Simulation summary

With r2SCAN+D4, we obtain for ordered Na3GaAs1.5P0.5 [#8] a calculated direct gap Eg,dir of 1.468 eV.
With PBEsol, we obtain for gallium monoarsenide [#136] (+2.4% biaxial strain in the (001) plane) (remark: doubtful: the gap is so narrow that the bands may be crossed or inverted) a calculated direct gap Eg,dir of 0.131 eV. Measurements on unstrained GaAs (F-43m) find a band gap of 1.35 eV (direct).
Calculations on AuLaS2 [#12] with GW (G0W0 from r2SCAN) yield a calculated direct gap Eg,dir of 2.823 eV.
Calculations on lutetium orthoniobate [#141] (at 6 GPa) with HSEsol yield a calculated direct gap Eg,dir of 5.588 eV.
With M06-HF, we obtain for SnPb2MgSe4 [#12] (at 3 GPa) a calculated direct gap Eg,dir of 4.622 eV.
With PBEsol, we obtain for AgCa2LiBr6 [#146] (+4.5% uniaxial strain along [1-100], other dimensions held) a calculated direct gap Eg,dir of 3.039 eV.
With HSE06, we obtain for Cd3SSe2 [P3m1] a calculated direct gap Eg,dir of 1.568 eV.
Calculations on ZnCdMgSe3 [#160] with HSE06 yield a calculated direct gap Eg,dir of 2.132 eV.
Calculations on MgAg2SnSSe3 [Cm] with PBEsol (remark: doubtful: the gap is so narrow that the bands may be crossed or inverted) yield a calculated direct gap Eg,dir of 0.065 eV.
With MN12-SX, we obtain for HfZr2S3Se3 [P3m1] (on the lattice of TiZr2S3Se3) a calculated direct gap Eg,dir of 2.134 eV.
Calculations on MgSr2S3 [#164] with LDA yield a calculated direct gap Eg,dir of 2.944 eV.
Calculations on ordered GaTeBr0.5I0.5 [#8] (on the lattice of Al2Te2BrI) with HSE06+D3 yield a calculated direct gap Eg,dir of 1.876 eV.